First-principles data

Task: estimate the r²SCAN+rVV10 result for the reaction O-H* + (O)2HfCl2* → (O)3HfCl* + HCl (later ligand exchange; following O-H* + HfCl4 → O-HfCl3* + HCl and then O-H* + O-HfCl3* → (O)2HfCl2* + HCl; the grafted Hf is bonded to two O and one OH of the surface) on amorphous SiO2 surface with an OH density of 4.1 nm⁻² (slab model with a 1.45 nm² lateral cell) (remark: one patch of a glass that a learned potential made).
Answer: Bader atomic charge Q(O) of the reacting atom in the transition-state structure -1.53 e, Bader atomic charge Q(H) of the reacting atom in the transition-state structure 0.37 e, Bader atomic charge Q(Hf) of the reacting atom in the transition-state structure 2.62 e and Bader atomic charge Q(Cl) of the reacting atom in the transition-state structure -0.34 e